Computed values

When the gas-phase reaction PMe2(OSiMe3) → PMe2 + OSiMe3 is calculated with r²SCAN-D4//PBE0-D3(BJ) (remark: not checked against measurements), the bond dissociation enthalpy (BDE) at 298 K is 388.5 kJ mol⁻¹.

We ran r²SCAN+rVV10 on the etch step (*Ge)SiI3 + HF(g) + H2O(g) → *GeH + H2O(g) + SiI3F(g) (HF breaking the last Si-Ge back bond, with H2O as the proton's relay) on Ge(111) with a monolayer of H (one on each outermost Ge atom) (1.25 nm² slab model) (remark: the saddle covers only part of the step) and found that its barrier ZPE correction (referenced to the adsorbed initial state) is -0.02 eV and its ΔZPE (separated reactants → TS) is 0.13 eV.

We ran r²SCAN on HfO$_2$ with the monoclinic P21/c structure and dual cation substitution by In (3.12%) and Ta (3.12%) (stress-free, Hf$_{30}$InTaO$_{64}$ SQS supercell, one configuration) (remark: not checked against measurements) and found that its shortest cell edge in the pseudocubic setting is 5.112 Å, its intermediate pseudo-cubic cell parameter is 5.179 Å and its longest pseudocubic lattice parameter is 5.295 Å.

We ran r²SCAN + harmonic transition-state theory on a Si dangling bond back-bonded to three C atoms near the interface of SiO$_2$ on the polar (0001) and (000-1) faces of 4H-SiC (0.8 Å into the 4H-SiC from interface 1, the Si face, (0001), of 4H-SiC against SiO2, total charge 0, reaction: Si-H + HF → Si-F + H2) (remark: one path at one site in one model; only H's modes are counted; no tunnelling; not checked against measurements) and found that its k$_H$/k$_D$ for the forward reaction at 125 °C is 2.8, its k$_H$/k$_D$ for the forward reaction at 400 °C is 1.8, its ratio of reverse rate constants for H and D, k$_r$(H)/k$_r$(D), at 125 °C is 1.2 and its ratio of reverse rate constants for H and D, k$_r$(H)/k$_r$(D), at 400 °C is 1.3.

We ran HSE06 on nickel substituting for hafnium (NiHf) in baddeleyite-type HfO$_2$ (spin state with total moment 2 μB for defect charge 0 and 1 μB for defect charge -1) (remark: the spin is unsure; such energies were too low in their lab check) and found that its E$_{em}$ for electron capture at q = 0 (vertical, if radiative) is 3.40 eV.

We ran DD-PBE0 on HSE06 geometries on the nitrogen–nitrogen complex (NO–NO) in monoclinic Ga$_2$O$_3$ (charge +1, spin 1/2, on the O site with 3 Ga at a mean 1.87 Å and the O site with 3 Ga at a mean 1.87 Å, about C2h symmetry, nucleus: Ga with 5 O at 1.90 to 2.08 Å and 1 N at 2.30 Å, 2.3 Å from the atom with the most spin, mean of 2 alike) (remark: this charge is never the stable one) and found that its ⁶⁹Ga nuclear quadrupole coupling eQV_zz/h is 19.5 MHz and its net spin within the atom's Voronoi cell is 0.028 electrons.

We ran DD-r²SCAN on palladium substituting for silicon (PdSi) in alpha-quartz O$_2$Si in P3$_2$21, #154 (spin state with total moment 1 μB for defect charge +1 and 2 μB for defect charge 0) (remark: the spin is unsure; a lower state was found; such values missed their lab check) and found that its E$_{em}$ for electron capture at q = +1 (vertical, if radiative) is 7.51 eV, its E$_{abs}$ for electron photoemission to the conduction band from q = 0 (vertical) is 9.39 eV, its vertical emission energy for radiative capture of a hole by the defect in charge state 0 is 1.19 eV and its vertical optical ionization energy, hole to the valence band, initial charge state +1 is 3.07 eV.

When O$_3$(a) → O$_2$(a) + O(a) on the Rh(111) surface with a preadsorbed oxygen density of 6.0 atoms/nm² (lateral cell area: 1.01 nm²) is calculated with harmonic transition-state theory on r²SCAN+rVV10//rev-vdW-DF2 (remark: the same calculation in rev-vdW-DF2 missed its lab check on clean surfaces' barriers; an adsorbed state may be short-lived; it may split as it lands; the slab's lower magnetic state isn't used), the base-10 logarithm of the forward reaction rate constant in s⁻¹ at 200 °C is 12.4, the base-10 logarithm of the forward reaction rate constant in s⁻¹ at 300 °C is 12.5 and the base-10 logarithm of the forward reaction rate constant in s⁻¹ at 400 °C is 12.6.

We ran r²SCAN with semicore states on an O atom (bonded to 2 In and 2 Zn at 1.94 to 2.19 Å) in amorphous 4:1:1 indium-gallium-zinc oxide (quenched structure 2, no defects) (remark: such values missed their lab check; a learned potential made the glass) and found that its NQCC C_Q for ¹⁷O is -3.14 MHz.

When the elementary step COOH* + * → CO$_2$* + H* on Mo(110) is calculated with RPBE//rev-vdW-DF2 (remark: not checked against measurements), the ΔE$_r$ (each adsorbed species calculated separately) is -0.68 eV.

We ran HSE06 (partly with r²SCAN force constants) + T-matrix and Boltzmann transport on a hydrogen interstitial defect (H$_{i}$) in B3 AlP (defects of charge +1 at 1×10²⁰ cm⁻³, 300 K, single-mode relaxation time approximation, no scattering by free electrons or holes) (remark: the same calculation in r2SCAN missed its lab check on dopants that give free carriers; the defect's scattering is probably a little low; rough, as an atom is too loosely held to be harmonic) and found that its ν at 50% cumulative κ$_L$ is 4.0 THz and its MFP below which phonons contribute 50% of the lattice thermal conductivity is 74 nm.

We ran ωB97M-V//ωB97X-D3(BJ) on the gas-phase dissociation ZrCl2(OtBu) → ZrCl(OtBu) + Cl (remark: not checked against measurements; a ground state's spin is unsure) and found that its energy required to break the bond at T = 0 K is 5.44 eV.

We ran r²SCAN ΔSCF on a Hf atom (bonded to 7 O at 1.96 to 2.78 Å; 2.9 Å into the monoclinic HfO2(010) from the electrode's outer plane) in a stack of HfO$_2$ (monoclinic, (010) orientation) between TiN(001) electrode layers (remark: atoms' shifts narrowly missed their lab check; one small model of the interface; the stack has a lower, rebuilt form; a final state screened by an electron from the metal, up to 1 eV under the poorly screened one; the oxide's binding energies are probably too high) and found that its shift in Hf 4f core-electron binding energy (CEBE) on going from HfF$_4$ gas (vacuum-level zero) to the solid (Fermi-level zero) is -8.04 eV.

When BN in F$\bar{4}$3m, #216 (sheared along [$\bar{1}$$\bar{1}$2] on (111), cell otherwise free to relax) is calculated with r²SCAN, the bond distance r_B–N (bond with the largest elongation, shear strain 17.5%) is 1.609 Å, the bond distance r_B–N (bond with the largest elongation, shear strain 21%) is 1.639 Å, the bond distance r_B–N (bond with the largest elongation, shear strain 23.2%) is 1.679 Å, the bond distance r_B–N (bond with the largest elongation, shear strain 24%) is 1.702 Å, the bond distance r_B–N (bond with the largest elongation, shear strain 24.5%) is 1.717 Å and the bond distance r_B–N (bond with the largest elongation, shear strain 24.9%) is 1.760 Å.

We ran HSE06 on substrate-free 1L 2H-WSe$_2$ containing an intralayer Cr interstitial (remark: the same atoms are lower as another defect; not checked against measurements) and found that its binding energy of the free neutral atom to the sheet (positive if bound) is -1.69 eV.

When HN(CH3)2 adsorbed on W(110) is calculated with rev-vdW-DF2, the zero-point energy change on adsorption (ΔZPE) is 0.06 eV, the net QTAIM charge on the adsorbate is 0.02 e, the adsorption-induced work function change at a coverage of one adsorbate per 1.14 nm² is -0.92 eV and the highest harmonic vibrational frequency of the adsorbate is 3277 cm-1.

When cerium-doped HfO$_2$ in the polar Pca2_1 phase, Ce on 6.25% of cation sites ((001) layer strained biaxially by -3%, random alloy modelled by a single Hf$_{30}$Ce$_2$O$_{64}$ SQS, no domain walls, long axis as 1 and polarization direction as 3, fluorite taken as the nonpolar reference) is calculated with LDA (remark: not checked against measurements), the C44 is 97 GPa, the C55 is 108 GPa and the C66 is 159 GPa.

When the gas-phase dissociation PF2 → PF + F is calculated with r²SCAN-D4//ωB97X-D3(BJ) (remark: not checked against measurements), the energy required to break the bond at T = 0 K is 5.11 eV.

When Nb$_5$Sb$_4$ in I4/m, #87 (geometry optimized at the r²SCAN level) is calculated with LAK, the resistivity–mean free path product for transport along a, constant-λ approximation is 28.8 ×10⁻¹⁶ Ω m², the resistivity–mean free path product for transport along c, constant-λ approximation is 20.7 ×10⁻¹⁶ Ω m² and the resistivity scaling figure of merit ρλ (constant-λ approximation, from orientation-averaged σ) is 25.5 ×10⁻¹⁶ Ω m².

We ran B3LYP-D4/C-PCM on the aqueous cleavage of the Ga-P bond of Ga(OH)2(H2O)-PH2 (a cluster model of GaP) by acid hydrolysis with H3O⁺ (1 further explicit water, etchant at 1 mol/L, hydrolysis) (remark: this method missed its lab check; the metal has fewer neighbors than in many solids, so may react far more easily than its film; the metal may hold too few waters; with so few waters the separated reactants lie too high, so the etchant seems too reactive; ωB97M-V's barriers on metals are below measured ones) and found that its free-energy increase ΔG at 25 °C between the two states identified by ωB97M-V as setting the barrier is 58.2 kJ mol⁻¹.

When an isolated system of one neutral nitrogen atom and one neutral scandium atom (lowest state found, referenced to the free atoms) is calculated with scalar-relativistic MP2 (remark: not checked against measurements), the pair potential V(r) at r = 1 Å is 18.43 eV, the pair potential V(r) at r = 1.1 Å is 8.900 eV, the pair potential V(r) at r = 1.2 Å is 3.186 eV, the pair potential V(r) at r = 1.3 Å is -0.376 eV and the pair potential V(r) at r = 1.4 Å is -2.596 eV.

We ran optB86b-vdW on 4L WS$_2$ (AbA-CaC-BcB-CbC) (stacking order: bottom → top, anions: uppercase) (remark: not checked against measurements) and found that its average electrostatic potential at the atoms of layer 2 relative to those of layer 1 (layers numbered from the bottom) is 64.5 mV, its average electrostatic potential at the atoms of layer 3 relative to those of layer 2 (layers numbered from the bottom) is 57.3 mV and its average electrostatic potential at the atoms of layer 4 relative to those of layer 3 (layers numbered from the bottom) is -7.4 mV.

When wurtzite AlN with Ca on 8.33% of the cation sites and Ti on 8.33% of the cation sites ((0001) film at 0% biaxial strain, one quasi-random Al40Ca4Ti4N48 cell) is calculated with r²SCAN+rVV10, the cell volume normalized per cation site is 21.98 Å^3, the lattice constant ratio (c/a) is 1.579, the average internal cell parameter u, in units of c is 0.3855 and the half the trace of the in-plane stress tensor (tensile positive) is 0.0 GPa.

We ran RPBE//rev-vdW-DF2 on the CCCHCC* → CHCC* + C2* step on the ScSi(010) slab with Sc and Si in its terminating layer (bulk axis order c < a < b) and found that its transition-state energy relative to the adsorbed reactant is 1.33 eV.

We ran r²SCAN on cation-codoped polar orthorhombic ZrO$_2$ containing Sc (3.12% of cation sites) and Ta (3.12% of cation sites) (zero pressure, single Zr$_{30}$ScTaO$_{64}$ SQS realization, uniform (no nucleation or domain walls) switching via Pbcm with through-plane O displacement past the cations) (remark: the same calculation in r2SCAN+rVV10 missed its lab check; real films switch at far lower fields) and found that its intrinsic E$_c$ from the steepest slope of the path (forward) is 14.7 MV/cm and its intrinsic coercive field from max. dE/dP along the path, backward switching is 14.7 MV/cm.

When H elimination from adsorbed cyclo[CH$_2$CH$_2$CH$_2$CH$_2$CHCH] to adsorbed cyclo[CH$_2$CH$_2$CH$_2$CHCHCH] plus adsorbed H on the Si-terminated Mo$_3$Si(110) surface is calculated with harmonic transition-state theory on RPBE//rev-vdW-DF2, the log₁₀(k_−1/s⁻¹), reverse step, per site with θ = 1 for each reacting adsorbate, T = 300 °C is 8.6 and the log10 of the reaction probability per incident gas molecule at 300 °C is -13.9.

We ran LAK on r²SCAN geometries on a Ga atom (bonded to 4 O; 3.83 Å from the defect) at an O vacancy holding one H (charge -1; as H on metal; the missing O was bonded to 3 In; nearest metals In at 1.9 Å, In at 1.9 Å, In at 2.0 Å, Zn at 2.9 Å and Ga at 3.5 Å) in amorphous InGaZnO4 (cooled at 3 K/ps) (remark: such values missed their lab check; a learned potential made the glass; metals trap two of the electrons, and in HSE06 such forms are almost never as stable as charge +1; includes a lasting rearrangement of the glass) and found that its NQCC C_Q for Ga-71 is -17.7 MHz.

We ran r²SCAN on ruthenium substituting for gallium (RuGa) in CuAu-ordered AlAs$_2$Ga in P$\bar{4}$m2, #115 (atomically ordered alloy) and found that its Q$_{Bader}$(Ru), q = +1 is 0.15 e, its Q$_{Bader}$(Ru), q = 0 is 0.14 e, its Q$_{Bader}$(Ru), q = -1 is 0.10 e and its Q$_{Bader}$(Ru), q = -2 is 0.06 e.

When a Si dangling bond (three Si back bonds) near the interface of Hf$_{0.5}$Zr$_{0.5}$O$_2$/SiO$_2$/Si(001) (0.6 Å into the Si from interface 1, the upper (001) face of Si against SiO2, Fermi level at the VBM of Si, against H2 molecules) is calculated with r²SCAN (remark: one site in one model; not checked against measurements), the formation energy in charge state +1, referenced to the H-passivated site is 1.28 eV, the formation energy in charge state 0, referenced to the H-passivated site is 1.12 eV and the formation energy in charge state -1, referenced to the H-passivated site is 1.69 eV.

When the Al$_3$Ti(101) surface in I4/mmm, #139 (outer planes as cut: Al/Ti/Al/Al at depths of 0.0/0.9/1.8/2.6 Å, axes: 3.8 × 3.8 × 8.6 Å) is calculated with RPBE//rev-vdW-DF2 (remark: not checked against measurements), the surface energy γ (at mid-range chemical potentials) is 1.98 J m⁻².

We ran LAK with a full core hole on r²SCAN geometries on an O atom (neighbours Ga at 1.84 Å (which has 5 O), In at 2.10 Å (5 O), In at 2.14 Å (6 O)) in amorphous In-Ga oxide (In:Ga = 1:1) (defect-free, quenched sample 2, 1 eV broadening, energy scale calibrated to ZnO's measured peak) (remark: such values missed their lab check; a learned potential made the glass) and found that its O K-edge absorption onset at a cross section of 0.25 Mb is 532.16 eV, its center of gravity of the O K-edge absorption from 528 to 548 eV is 538.35 eV, its oxygen K-edge absorption peak energy (1st of 2 peaks) is 534.1 eV and its O K-edge NEXAFS peak energy (2nd peak out of 2) is 537.8 eV.

When Cu(100)-supported Pd2 cluster (lowest-energy isomer identified, without surface reaction) is calculated with PBEsol (remark: the same calculation in r2SCAN+rVV10 missed its lab check), the E$_b$/n relative to isolated adatoms (positive = attractive) is 0.14 eV, the energy to remove one atom from the cluster as an isolated adatom is 0.28 eV, the ΔE per atom relative to bulk metal is 0.39 eV and the per-atom atomization energy of the supported cluster, to free atoms and the bare surface is 4.06 eV.